r²SCAN gives a Ga atom (bonded to 4 O; 3.93 Å from the defect) at an O vacancy holding one H (charge +1; as H on metal; the missing O was bonded to 2 In and 1 Zn; nearest metals In at 2.1 Å, Zn at 2.5 Å, In at 2.6 Å, Zn at 2.9 Å and Zn at 3.7 Å) in underdense amorphous InGaZnO4 of density 4.75 g/cm³ (remark: such values missed their lab check; a learned potential made the glass) a nuclear quadrupole coupling constant C_Q of ⁷¹Ga of 17.7 MHz and an asymmetry parameter η of the electric field gradient tensor of 0.35.